Computed values

| Crystal | Symmetry | System | Theory | Remark | Result | experiment |
|---|---|---|---|---|---|---|
| NbP (niobium phosphide) | P-6m2 | - | DFT-PBEsol | - | formation energy from the elements -1.10 eV/atom | - |
| KMnH3 (potassium manganese hydride) | Pm-3m | - | DFT (LDA) | - | largest on-site spin moment 3.969 Bohr magnetons | - |
| In3AsSb2 | I-4m2 | +1.5% biaxial strain in the (100) plane, other dimensions held | DFT-PBEsol | - | mean nearest-neighbour distance 2.768 Å; shortest As–neighbor distance in the first coordination shell 2.705 Å; longest center-to-vertex distance in the As coordination polyhedron 2.717 Å | - |
| tetragonal WSi2 | - | -1.5% biaxial strain in (100), no Poisson relaxation | revPBE | - | lowest optical phonon frequency at Γ (imaginary shown as negative) 262.1 cm-1 | - |
| Mn-Fe-Co compound MnFeCo6 | P4/mmm | - | DFT-PBEsol | - | formation energy from the elements 0.07 eV/atom | - |
| ScGaAl2N4 | Cm | - | DFT-PBEsol | - | me* 0.28 m0 | - |
| HgCdSeTe | P3m1 | - | Stillinger-Weber (force field) | - | polycrystalline shear modulus in the Voigt-Reuss-Hill approximation 19.50 GPa; E_VRH 51.35 GPa; C11 74.45 GPa; C12 35.41 GPa; C13 30.76 GPa; C33 77.16 GPa | - |
| CuScF4 | R-3m | - | DFT-PBE | doubtful | hole effective mass mh* harmonically averaged over directions 5.990 m0 | - |
| BaGa2O4 (barium gallium oxide) | Cc | - | DFT (LDA) | doubtful: it includes the strain energy of another functional's geometry | formation energy from the elements -2.41 eV/atom | - |
| Zn2HfSnN4 | Pc | +0.75% uniaxial strain along [010] | DFT-PBE | - | calculated bandgap 1.21 eV | - |
| NaCl-type AlSb | - | at 0.5 GPa | DFT-PBE | - | calculated bandgap 0.00 eV | AlSb (sphalerite, F-43m) at ambient pressure: band gap 1.58 eV (300 K, indirect) |
| VCa3CAs2 | P-6m2 | - | DFT-PBEsol | - | magnetic moment per atom 0.33 Bohr magnetons per atom | - |